r²SCAN+D3(BJ) predicts that a two-dimensional (2D) nanosheet of ordered InTe0.5Se0.5 (space group P3m1) (1 layer) (remark: doubtful) has an ionization energy of 5.91 eV.